{"compound": "ordered In0.5Al0.5As0.25Sb0.75", "space_group": "P3m1", "method": "DFT (r2SCAN)", "lattice parameter along the a axis [angstrom]": 4.408, "lattice parameter c [angstrom]": 14.52, "ρ_calc [g/cm3]": 4.920, "average nearest-neighbor distance ⟨dNN⟩ [angstrom]": 2.641}
{"compound": "RhSi2", "space_group": "Fm-3m", "method": "r²SCAN+rVV10", "calculated electronic band gap [eV]": 0.00}
{"compound": "CuIrSiS4", "space_group": "Imma", "method": "DFT (PBEsol)", "remark": "without LO-TO splitting", "highest Γ-point phonon frequency [cm-1]": 472}
{"compound": "Cu2HgSnSe3Te", "space_group": "Cm", "method": "r²SCAN+D3(BJ)-ATM", "average volume per atom [Å³ per atom]": 25.7}
{"compound": "BaMgAl3", "space_group": "I-4m2", "method": "optB88-vdW", "elastic stiffness c33 [GPa]": 83.16, "elastic stiffness c44 [GPa]": 43.30, "νH": 0.197, "longitudinal wave velocity of the polycrystalline aggregate [km/s]": 5.323, "polycrystalline transverse sound velocity [km/s]": 3.271, "Debye temperature from elastic wave velocities [K]": 364.9}
{"compound": "Sc2CuO4", "space_group": "P4/ncc", "method": "SevenNet-0 (machine-learned potential)", "remark": "not the ground state", "average volume per atom [Å³ per atom]": 11.3}
{"compound": "ordered K0.5Na0.5ICl2", "space_group": "P-1", "method": "DFT (PBEsol)", "average volume per atom [Å³ per atom]": 33.5}
{"compound": "TaO", "space_group": "P4/nmm", "system": "on the lattice of VO", "method": "DFT (r2SCAN)", "remark": "without LO-TO splitting", "highest Γ-point phonon frequency [cm-1]": 690}